Calculated properties

- CaAuO2 [C2/m]: MACE-MPA-0 (machine-learned potential) V/N 15 Å3/atom
- MgAuIn [F-43m]: LDA E_form -0.5 eV per atom